DFT results

* Hf4AlC2Te (P-6m2): r2SCAN meta-GGA unit cell dimension a 3.389 Å, lattice parameter c 13.72 Å, mass per unit volume 10.87 g/cm3, average distance from each atom to its closest neighbor 2.463 Å, minimum interatomic distance 2.292 Å